zinc indium aluminum telluride ZnInAlTe4 (I-4, no. 82)
functional: r2SCAN + spin-orbit coupling
VB split-off energy: 0.81 eV
VB spin splitting: 0.00 meV
linear-in-k valence-band spin-splitting parameter: 0.06 eV Å
energy separation of the spin-split conduction bands: 0.00 meV
SOC-induced spin-splitting parameter α (conduction band): 0.13 eV Å

thallium silver titanium telluride TlAg3TiTe4 (P-43m, no. 215)
functional: r2SCAN + spin-orbit coupling
VB split-off energy: 0.25 eV
VB spin splitting: 4 meV
energy separation of the spin-split conduction bands: 130 meV
SOC-induced spin-splitting parameter α (conduction band): 0.55 eV Å

sodium copper selenide NaCuSe2 (Pnnm, no. 58)
functional: r2SCAN + spin-orbit coupling
VB split-off energy: 0.19 eV
VB spin splitting: 0.00 meV
linear-in-k valence-band spin-splitting parameter: 0.00 eV Å
energy separation of the spin-split conduction bands: 0.00 meV
SOC-induced spin-splitting parameter α (conduction band): 0.00 eV Å

RbLi2AsSe4 (I-42m)
functional: r2SCAN + spin-orbit coupling
VB split-off energy: 0.21 eV
VB spin splitting: 27 meV
linear-in-k valence-band spin-splitting parameter: 0.28 eV Å
energy separation of the spin-split conduction bands: 0.00 meV

In4AsP3 (P-43m, no. 215)
functional: r2SCAN + spin-orbit coupling
VB split-off energy: 0.16 eV
VB spin splitting: 0.00 meV
energy separation of the spin-split conduction bands: 0.00 meV

C18H48GeSi3Sn (R3, no. 146)
functional: r2SCAN + spin-orbit coupling
VB split-off energy: 0.17 eV
VB spin splitting: 16 meV
linear-in-k valence-band spin-splitting parameter: 0.14 eV Å
energy separation of the spin-split conduction bands: 0.00 meV

zinc tantalum nitride ZnTa2N4 (Fd-3m, no. 227)
functional: r2SCAN + spin-orbit coupling
VB split-off energy: 0.077 eV
VB spin splitting: 0.00 meV
linear-in-k valence-band spin-splitting parameter: 0.00 eV Å
energy separation of the spin-split conduction bands: 0.00 meV
SOC-induced spin-splitting parameter α (conduction band): 0.00 eV Å

intermetallic TaFeOsAl (F-43m, no. 216)
functional: r2SCAN + spin-orbit coupling
VB split-off energy: 0.022 eV
VB spin splitting: 11 meV
energy separation of the spin-split conduction bands: 0.00 meV
SOC-induced spin-splitting parameter α (conduction band): 0.09 eV Å

calcium zirconium oxide Ca6ZrO8 (Fm-3m, no. 225)
functional: r2SCAN + spin-orbit coupling
VB split-off energy: 0.052 eV
VB spin splitting: 0.00 meV
linear-in-k valence-band spin-splitting parameter: 0.00 eV Å
Δ_SO (conduction band): 0.017 eV
energy separation of the spin-split conduction bands: 0.00 meV

Ba3Sr3Sb2N2 (P63/mmc, no. 194)
functional: r2SCAN + spin-orbit coupling
VB split-off energy: 0.26 eV
VB spin splitting: 0.00 meV
linear-in-k valence-band spin-splitting parameter: 0.00 eV Å
energy separation of the spin-split conduction bands: 0.00 meV
SOC-induced spin-splitting parameter α (conduction band): 0.00 eV Å

GaAl4P5 (Imm2)
functional: r2SCAN + spin-orbit coupling
VB split-off energy: 0.063 eV
VB spin splitting: 0.00 meV
energy separation of the spin-split conduction bands: 0.00 meV

silver magnesium aluminum telluride AgMg2AlTe4 (I-42m, no. 121)
functional: r2SCAN + spin-orbit coupling
VB split-off energy: 0.66 eV
VB spin splitting: 11 meV
linear-in-k valence-band spin-splitting parameter: 0.27 eV Å
energy separation of the spin-split conduction bands: 0.00 meV